DFT results

RPBE-D3//r2SCAN+rVV10 predicts that Hf(OMe)4 adsorbed on α-cristobalite SiO2(101) with 4.9 single silanols per nm² (coverage 0.61 × 10¹⁴ cm⁻², molecular state) (remark: the same calculation in r2SCAN+rVV10 missed its lab check; counts from the monomer, though the vapour can be largely dimers) has an adsorption energy E_ads (negative = exothermic) of -1.15 eV.
rev-vdW-DF2 gives an adlayer of atomic Si on Si-terminated Mo5Si3(110) (1.01 nm² cell) a work function Φ at 1.0 nm⁻² of 4.89 eV, a mean Bader charge per adsorbate at 1.0 per nm² of 0.04 e, a work function Φ at 4.0 nm⁻² of 4.95 eV, a mean Bader charge per adsorbate at 4.0 per nm² of 0.01 e, a work function Φ at 6.0 nm⁻² of 5.00 eV and a mean Bader charge per adsorbate at 6.0 per nm² of 0.02 e.
optB88-vdW//r2SCAN+rVV10 gives the reaction [C6H5O]* + MoCl5 → Cl* + [C6H5O]MoCl4 at a full inhibitor layer of phenol (bound by phenol + OH* → C6H5O* + H2O; 3.6 per nm²) on amorphous Al2O3 with 7.2 OH/nm² (supercell area of 1.11 nm²) (remark: not checked against measurements; from a constrained structure, not a true saddle; one patch of a glass that a learned potential made; the constraint may raise the top; the products lie above the transition state; the slab has a lower form) a transition-state energy relative to the separated reactants of 0.02 eV.
GGA-PBEsol predicts that the band of the Ge-H stretch of GeH bonded to three Si (one mode per cell) at the reacting site before the step Cl* + H* → HCl(g) (at the two atoms of one dimer (Si-Cl and Ge-H)) on otherwise clean Si(001)-(2×1) surface (simulation cell of 2.4 nm²) has a band position (harmonic approximation) of 2015 1/cm.
harmonic transition-state theory on optB88-vdW//rev-vdW-DF2 predicts that the elementary step CH3NC(CH3)N* + * → CH3C(N)NCH2* + H* on Cu(111) (remark: the same calculation in rev-vdW-DF2 missed its lab check on barriers) has a log10 k_fwd (s⁻¹) at 200 °C of 0.3, a log10 k_fwd (s⁻¹) at 300 °C of 2.4, a log10 k_fwd (s⁻¹) at 400 °C of 3.9 and a log10 of the site-normalized backward rate constant in s⁻¹ at unit coverages, 300 °C of 8.7.
PBEsol on r2SCAN geometries predicts that Mn diffusion via vacancies in C1 W1 in P-6m2 (W sublattice, paired with V_W, rich limits at the elemental references or the onset of spontaneous vacancy formation, other compounds not considered) (remark: the same calculation in r2SCAN missed its lab check; diffusion in real samples may be far faster) has a diffusion activation energy at the equilibrium vacancy concentration under W-rich conditions of 10.61 eV and a diffusion activation energy at the equilibrium vacancy concentration under C-rich conditions of 10.12 eV.
RPBE//rev-vdW-DF2 gives MoHCl4 adsorbed on the Mo(110) surface (remark: the same calculation in rev-vdW-DF2 missed its lab check; some starts fell apart, so it may be short-lived) a formation energy relative to Mo(s), HCl(g) and H2(g) of -3.64 eV.
PBE0-D3(BJ)//ωB97X-D3(BJ) predicts that the gas-phase dissociative ionization e⁻ + HfF(NMe2)2 → HfF(NMe2)⁺ + NMe2 + 2 e⁻ (remark: not checked against measurements) has a 0 K thermochemical limit for the reaction of 10.20 eV.